First-principles data

tetragonal Ag₂BaTlTe₄ in #107; r²SCAN; magnetic moment: 0.0 Bohr magnetons per atom
paraelectric NbLiO₃; r²SCAN; rigidity modulus: 103 GPa; Young's modulus E: 253 GPa [experimental value: NbLiO3 (R3c): shear modulus 68 GPa, Young's modulus 170 GPa]
rhombohedral MoY₃O₆ in #148; HSE06; magnetic moment: 0.0 Bohr magnetons per atom
tetragonal Sn₃InTe₄ in #123; r²SCAN+rVV10; magnetic moment: 0.0 Bohr magnetons per atom
monoclinic ZnSr₂AsN in #11; HSE06; calculated min. direct gap: 1.60 eV
orthorhombic PtCaGe(101) surface in #62; RPBE (remark: on (101), with the saddle 2.63 eV below the gas); DFT-RPBE O₂ dissociation barrier starting from the gas-phase molecule: 0.00 eV
rhombohedral Sn₂Hf₅C₃ in #166; r²SCAN; crystal density: 11.84 g cm⁻³; energy relative to competing phases: -2 meV per atom; cohesion energy: 7.02 eV/atom; density of states at the Fermi level: 0.25 per eV per atom
tetragonal BeCdS₂ in #122, neutral Cd vacancy (V_Cd); r²SCAN; change in net spin moment caused by a single vacancy: 0.00 μ_B
rhombohedral GeMoO₂ in #166; vdW-DF-cx; formation enthalpy: -1.3 eV/atom
triclinic N₂S₄O₂ in #2; r²SCAN+rVV10; volume: 18 Å3/atom
SnInCuS₄ thiospinel in #74; r²SCAN+rVV10; rigidity modulus: 36 GPa; Young's modulus E: 94 GPa
BeAl2O4 in Pnma, (210) surface; r²SCAN+rVV10; surface formation energy: 2.4 J/m²